the reaction Ti(CH3)F3* + H* → TiF3* + CH4* on Al-terminated Al3Ti(110) by optB88-vdW//rev-vdW-DF2 (remark: the same calculation in rev-vdW-DF2 missed its lab check) => activation energy Ea (reference: reactants adsorbed separately) 0.91 eV
one Ru atom on free-standing monolayer 1T-TiS2 with two S vacancies, one in each face and as close as they can be by r2SCAN+rVV10 (remark: this method missed its lab check; includes a lasting relaxation of the sheet; the empty opening is metastable) => binding energy at the global-minimum site with respect to the free atom, positive if bound 5.17 eV, ETS (through-sheet penetration, free atom = 0) -4.32 eV, formation energy at the most stable site, referenced to bulk Ru 1.50 eV, transition-state energy of through-layer migration, bulk ruthenium as reference 2.35 eV, ΔE at the most stable site, relative to an adatom on the defect-free sheet -0.22 eV, energy of the penetration transition state referenced to the adatom on the pristine sheet 0.63 eV
the gas-phase reaction Ir(C5Me5)(C2H4)2 + NH3 → Ir(NH2)(C2H4)2 + C5Me5H by PBE0-D3(BJ) (remark: not checked against measurements) => ΔH(298 K) of reaction 235.2 kJ/mol, reaction entropy at a temperature of 298 K and a pressure of 1 bar 47 J/(mol K)
amorphous MgSiO₃ network, reaction Si-O + H2O → Si-OH + H-O of one molecule with one Si-O bond, for a representative 1.62 Å bond between the Si under attack (bound to 4 O) and the leaving-group O (bound to 1 Si and 2 Mg, at 98° and 130° to the bond) by PBE0-D3(BJ) on r2SCAN+rVV10 geometries (remark: not checked against measurements; a learned potential made the glass; other bonds change too; the search is unsure in glasses with a metal) => reactant complex energy with respect to the isolated molecule and the empty glass -1.14 eV
an isolated pair of neutral Co atoms, lowest electronic state found, head-on collision, by centre-of-mass energy by scalar-relativistic LDA (remark: not checked against measurements) => classical turning point at 1000 eV 0.519 Å, classical turning point at 3000 eV 0.3688 Å
RhAl(110) slab with one Mg atom substituted at the Rh site 4.3 Å below its Al/Rh-terminated surface by r2SCAN+rVV10 on rescaled rev-vdW-DF2 geometries (remark: the same calculation in rev-vdW-DF2 missed its lab check on pure metals) => substitution energy of Mg for Rh relative to bulk Mg and bulk Rh 2.90 eV
an adlayer of CH3C on Al/Co-terminated CoAl(110), 0.91 nm² cell by rev-vdW-DF2 (remark: not checked against measurements; the program warned about an electronic state) => average formation energy per adsorbate at a coverage of 5.5 nm⁻², relative to gas-phase CH₄ and H₂ 1.33 eV, average formation energy per adsorbate at a coverage of 6.6 nm⁻², relative to gas-phase CH₄ and H₂ 1.43 eV, average formation energy per adsorbate at a coverage of 7.7 nm⁻², relative to gas-phase CH₄ and H₂ 1.61 eV, average formation energy per adsorbate at a coverage of 8.8 nm⁻², relative to gas-phase CH₄ and H₂ 1.75 eV
single Nb atom on freestanding pristine monolayer InSe by r2SCAN+rVV10 (remark: not checked against measurements; a trap on the path costs more to leave; the highest hop lies on one face, not in the crossing; this method shows no barrier at that structure) => permeation barrier across the sheet, referenced to the landing site -0.02 eV
CaHfO₃ with the perovskite structure, (110)-oriented film under 0% biaxial strain, space group P1̄, pseudocubic setting with a ≤ b by DFT (LDA) (remark: the same calculation in PBEsol on the r2SCAN+rVV10 structure missed its lab check) => optical dielectric constant along the a axis 4.42, relative permittivity at optical frequencies for E ∥ b 4.50, clamped-ion dielectric constant in the c direction 4.50
bis(N,N'-diisopropylacetamidinato)nickel adsorbed on bare Cu(111), non-dissociative adsorption, θ = 0.67 nm⁻² by vdW-DF2 (remark: the same calculation in r2SCAN+rVV10 missed its lab check) => E_slab+ads − E_slab − E_ads,free -1.00 eV
amorphous indium gallium zinc oxide with an atomic ratio of In:Ga:Zn = 4:2:3, O atom (neighbours In at 2.08 Å (which has 4 O), In at 2.09 Å (5 O), In at 2.21 Å (6 O); 2.28 Å from the defect) at an O vacancy (charge +2; the missing O was bonded to 4 In; nearest metals In at 2.3 Å, In at 2.3 Å, In at 2.6 Å, In at 2.6 Å and In at 3.3 Å) by r2SCAN with half a core hole (remark: such values missed their lab check; a learned potential made the glass) => O K-edge absorption onset shift relative to the same atom without the defect 0.09 eV, change in oxygen K-edge X-ray absorption centroid energy from that of the same atom without the defect -0.01 eV
dried amorphous SiO2, with strained, exposed Si and 1.4 free OH per nm², surface O atom (bonded to Si, and to C of the adsorbate; 0.2 Å below the adsorbate-free surface's top heavy atom) beside reacted butanal (inserted into a surface Si-O bond), coverage 0.69 per nm² by r2SCAN+rVV10 (remark: one small patch, and a learned potential made the glass; the surface is metastable, as it has a lower form; other products may be lower) => bonded O–Si distance 1.61 Å, surface–adsorbate O–C bond length 1.41 Å